- α-cristobalite SiO2(101) with 4.9 single Si-OH groups per nm², reaction O-SiMe2(NMe2)* + H → O-SiMe(NMe2)(CH2)* + H2 (hydrogen abstraction by a radical; following O-H* + SiMe2(NMe2)2 → O-SiMe2(NMe2)* + HNMe2; the grafted Si is bonded to one O of the surface), cell cross-section 1.63 nm² parallel to the surface: transition-state theory on rev-vdW-DF2//r²SCAN+rVV10 (remark: not checked against measurements) log10 of the number of barrier crossings per second per free site from the gas at 1 Torr, 100 °C 4.6, log10 of the number of barrier crossings per second per free site from the gas at 1 Torr, 200 °C 4.8, log10 of the number of barrier crossings per second per free site from the gas at 1 Torr, 300 °C 4.9, log10 of the number of barrier crossings per second per free site from the gas at 1 Torr, 400 °C 5.0
- clean (111) surface of silicon in its 2×2 adatom reconstruction, reaction PH3(g) → PH2* + H* (dissociative adsorption; PH2 goes to the Si rest atom and H to the Si adatom) at an adatom and the nearest rest atom (bare Si and bare Si), cell cross-section 1.54 nm² parallel to the surface: transition-state theory on HSE06-D3(BJ)//r²SCAN+rVV10 (remark: r2SCAN+rVV10 missed its lab check on barriers; the path was followed in a higher electronic state) log10 of the number of barrier crossings per second per free site from the gas at 1 Torr, 600 °C 4.7, log10 of the number of barrier crossings per second per free site from the gas at 1 Torr, 800 °C 4.3, log10 of the number of barrier crossings per second per free site from the gas at 1 Torr, 1000 °C 4.0
- H-terminated Si(001)-(2×1) with a subsurface Ge neighbour (one atom, just below the reaction site), reaction PH3(g) + H* → PH2* + H2(g) (exchange with a surface group; the two bonds swap partners) at a surface Si atom, cell cross-section 2.36 nm² parallel to the surface: transition-state theory on RPBE//r²SCAN+rVV10 (remark: not checked against measurements) log10 of the number of barrier crossings per second per free site from the gas at 1 Torr, 400 °C -14.2, log10 of the number of barrier crossings per second per free site from the gas at 1 Torr, 600 °C -10.2, log10 of the number of barrier crossings per second per free site from the gas at 1 Torr, 800 °C -7.6, log10 of the number of barrier crossings per second per free site from the gas at 1 Torr, 1000 °C -5.9
- chlorine-passivated germanium (001) surface with 2×1 periodicity, reaction SiH4(g) + Cl* → SiH3* + HCl(g) (exchange with a surface group; the two bonds swap partners) at a surface Ge atom, cell cross-section 2.56 nm² parallel to the surface: transition-state theory on ωB97M-V//r²SCAN+rVV10 (remark: not checked against measurements) log10 of the number of barrier crossings per second per free site from the gas at 1 Torr, 300 °C -10.2, log10 of the number of barrier crossings per second per free site from the gas at 1 Torr, 400 °C -8.2, log10 of the number of barrier crossings per second per free site from the gas at 1 Torr, 500 °C -6.7